Formula & Space group & Method & Result \\
\hline
Sr2Ti2AsSbOF2 & I4mm & SevenNet-0 (machine-learned potential) & bulk modulus 72 GPa \\
CdGeO3 & R-3c & r2SCAN & mean electron effective mass 0.21 electron masses \\